First-principles data

Calculations on tetragonal nickel monosilicide (P4/mmm, tetragonal) with GGA-PBEsol yield a DOS within ~0.4 eV of EF of 0.329 states/eV per atom.

Calculations on monoclinic Co4Fe3Mn (Cm, monoclinic) (+2.4% (001) biaxial strain) with GGA-PBEsol yield a maximum distance from Fe to its first-shell neighbors of 2.498 Å and an out-of-plane strain normal to (001) of -1.786 %.

Calculations on K3Sb (P63/mmc) (+2% biaxial strain in the (0001) plane) with GGA-PBEsol yield an E(ε) − E(0) of 3.369 meV per atom and a direction-averaged in-plane stress σip (positive for tension) of 0.634 GPa.

With GGA-PBEsol, we obtain for monoclinic MoW2TaP4 (Cm, monoclinic) (+1.6% (001) biaxial strain) a DOS within ~0.2 eV of EF of 0.458 states/eV per atom, an E(ε) − E(0) of 11.24 meV per atom and a direction-averaged in-plane stress σip (positive for tension) of 7.618 GPa.

Calculations on Pb3CdSn2S6 (Cmmm) (-0.75% biaxial strain in the (100) plane) with r²SCAN (remark: doubtful: the average over energy may be far from the value at the Fermi level itself, and can even change the other way) yield a DOS within ~0.4 eV of EF of 0.027 states/eV per atom.

With MACE-MPA-0 (machine-learned potential), we obtain for cubic AlB3As4 (P-43m, cubic) (-3% (001) biaxial strain) an E(ε) − E(0) of 12.58 meV per atom and a direction-averaged in-plane stress σip (positive for tension) of -4.340 GPa.

Calculations on orthorhombic Sn2Si2CGe3 (Amm2, orthorhombic) with GGA-PBEsol yield a length of lattice vector a of 3.940 Å, a b-axis lattice constant of 7.746 Å, a c-axis length of 11.17 Å, a theoretical density of 5.100 g/cm3, a ⟨dNN⟩ of 2.259 Å and a shortest Sn–neighbor distance in the first coordination shell of 2.367 Å.

Calculations on MgZnSe2 (P3m1) (+1.6% biaxial strain in the (0001) plane, other dimensions held) with vdW-DF-cx yield a wavenumber of the lowest-lying optical phonon at the Brillouin zone centre (negative if imaginary) of 56.15 cm^-1.

Calculations on ZrFe6Si6 (P6/mmm) with TPSS (remark: doubtful) yield a DOS within ~0.4 eV of EF of 0.772 states/eV per atom and a max. atomic spin moment ms of 1.436 Bohr magnetons.

With DFT-LDA, we obtain for tetragonal dimanganese antimonide (remark: not the ground state) a calculated bandgap energy of 0.00 eV.

Calculations on rhombohedral GaInS3 (R3c, rhombohedral) (+3% (0001) biaxial strain) with r²SCAN yield a volume per atom of 21.0 Å³/atom.

Calculations on orthorhombic Cu3Co (Cmme, orthorhombic) with PET-OMat-S (machine-learned potential) (remark: without LO-TO splitting) yield a maximum zone-center phonon frequency (no LO-TO splitting) of 277 cm^-1.

Calculations on oP10-chromium tetraboride with GGA-PBEsol yield a DOS within ~0.4 eV of EF of 0.118 states/eV per atom.

With PBE0@PBE, we obtain for monoclinic SnGe7Se8 (Cm, monoclinic) (+2.4% (001) biaxial strain, out-of-plane dimension fixed) (remark: doubtful: the k-points may have missed a band edge, or a crossing of bands) a calculated bandgap energy of 2.30 eV.

With GGA-PBE, we obtain for rhombohedral ZrSiC2 (R3m, rhombohedral) (remark: without LO-TO splitting) a maximum zone-center phonon frequency (no LO-TO splitting) of 749 cm^-1.

With rigid-ion Morse (force field), we obtain for orthorhombic Zr2SrBaO6 (Amm2, orthorhombic) (+0.5% (001) biaxial strain) (remark: doubtful) a volume per atom of 14.7 Å³/atom.

With GGA-PBE, we obtain for tetragonal NbHfBa2O6 (P4/mmm, tetragonal) (8 GPa) a DOS within ~0.2 eV of EF of 0.207 states/eV per atom.

With optB88-vdW, we obtain for Hf3SSe5 (R3) (+1% biaxial strain in the (0001) plane) a volume per atom of 25.6 Å³/atom.

Calculations on RhCuAl4 (I422) (+1% uniaxial strain along [110]) with GGA-PBE yield a DOS within ~0.2 eV of EF of 0.404 states/eV per atom, an E(ε) − E(0) of 0.618 meV per atom and a uniaxial normal stress (compression negative) of 1.274 GPa.

Calculations on Zr2TiSe6 (P-3m1) with DFT-LDA (remark: doubtful: it includes the strain energy of another functional's geometry) yield a formation energy per atom of -1.03 eV atom⁻¹.

Calculations on tetragonal InAlAs2 (P4/mmm, tetragonal) with PW91 yield a DOS within ~0.2 eV of EF of 0.350 states/eV per atom and a mean Fermi velocity ⟨vF⟩ of 9.455 10⁵ m/s.

With r²SCAN, we obtain for a two-dimensional structure of niobium ditelluride a DOS within ~0.2 eV of EF of 0.992 states/eV per atom.

Calculations on hexagonal zirconium monophosphide (P63/mmc, hexagonal) with PET-OMat-S (machine-learned potential) (remark: without LO-TO splitting) yield a maximum zone-center phonon frequency (no LO-TO splitting) of 372 cm^-1.

With GGA-PBEsol, we obtain for K2OsBr6 (Fm-3m) (+2% uniaxial strain along [001]) a total magnetic moment per atom of 0.22 μ_B/atom.